DFT results

formula  symmetry  expt.  method  result
HgFe2OF5  I-4m2, No. 119  -  r2SCAN+U  crystallographic density D_x 4.95 g/cm³
HfSe2  P42/mnm  HfSe2 (P-3m1): density 7.46 g/cm³  r2SCAN  crystallographic density D_x 7.16 g/cm³; E_compound − E_competing phases 153 meV per atom; cohesive energy 5.21 eV atom⁻¹
MgAu2F8  P-1, No. 2  -  r2SCAN  crystallographic density D_x 5.62 g/cm³; E_compound − E_competing phases 20 meV per atom; cohesive energy 3.31 eV atom⁻¹
Ac3HfAs5  P-62m  -  r2SCAN  crystallographic density D_x 8.55 g/cm³; cohesive energy 4.92 eV atom⁻¹; DOS at E_F 0.204 per eV per atom
Zr6Sn2Si  P-62m, No. 189  -  r2SCAN  crystallographic density D_x 6.84 g/cm³; E_compound − E_competing phases -27 meV per atom; cohesive energy 5.71 eV atom⁻¹; DOS at E_F 0.37 per eV per atom
MgIn2S4  I-4  MgIn2S4 (spinel, Fd-3m): density 4.132 g/cm³ (X-ray density)  r2SCAN  crystallographic density D_x 3.55 g/cm³; E_compound − E_competing phases 40 meV per atom; cohesive energy 3.62 eV atom⁻¹
CsK2Au3As2  R-3m, No. 166  -  r2SCAN  crystallographic density D_x 6.77 g/cm³; E_compound − E_competing phases -17 meV per atom; cohesive energy 2.89 eV atom⁻¹
ZrRhAs  Pnma  -  r2SCAN  crystallographic density D_x 9.02 g/cm³; E_compound − E_competing phases -122 meV per atom; cohesive energy 5.83 eV atom⁻¹; DOS at E_F 0.07 per eV per atom
pyrochlore Lu2V2O7  -  -  r2SCAN  crystallographic density D_x 7.72 g/cm³; E_compound − E_competing phases 45 meV per atom; cohesive energy 6.66 eV atom⁻¹; DOS at E_F 0.05 per eV per atom
Li2MnOS  I212121  -  r2SCAN  crystallographic density D_x 2.92 g/cm³; cohesive energy 3.97 eV atom⁻¹
Ni5Ga3Sn2  Cmcm  -  r2SCAN  crystallographic density D_x 8.72 g/cm³; E_compound − E_competing phases 19 meV per atom; cohesive energy 4.13 eV atom⁻¹; DOS at E_F 0.39 per eV per atom
LaCo2Zn3  P6/mmm, No. 191  -  PBE  crystallographic density D_x 7.64 g/cm³; E_compound − E_competing phases 66 meV per atom; cohesive energy 3.10 eV atom⁻¹; DOS at E_F 1.07 per eV per atom
Ce2Os3Ir  P63/mmc  -  PBE  crystallographic density D_x 15.60 g/cm³; E_compound − E_competing phases 22 meV per atom; cohesive energy 7.24 eV atom⁻¹; DOS at E_F 1.28 per eV per atom
CsBa2InPa2O9  Amm2, No. 38  -  r2SCAN  crystallographic density D_x 7.49 g/cm³; E_compound − E_competing phases 18 meV per atom; cohesive energy 6.21 eV atom⁻¹
SrRuP  P213, No. 198  -  r2SCAN+rVV10  crystallographic density D_x 5.76 g/cm³; E_compound − E_competing phases 202 meV per atom; cohesive energy 4.81 eV atom⁻¹; DOS at E_F 0.97 per eV per atom
orthorhombic arsenic pentoxide  -  cohesive energy 4.32 eV per atom; As2O5 (amorphous): density 4.32 g/cm³ (298 K)  r2SCAN  crystallographic density D_x 4.45 g/cm³; E_compound − E_competing phases -144 meV per atom; cohesive energy 4.06 eV atom⁻¹